Calculated properties

Crystal & Symmetry & Theory & Unit cell dimension a [angstrom] & b-axis length [angstrom] & Unit-cell parameter c [angstrom] & Angle β between the conventional lattice vectors a and c [degrees] \\
\hline
PtPdGeSi & P21/m & GGA-PBE & 5.744 & 3.613 & 6.173 & 90.35 \\